r²SCAN-L predicts that W2RuPt3Ni2 (Fmmm) (remark: doubtful: it includes the strain energy of another functional's geometry) has an energy of mixing ΔE_mix (reference states: WRu2Ni and WPt2Ni, both in space group P4/mmm) of -23.92 meV per atom.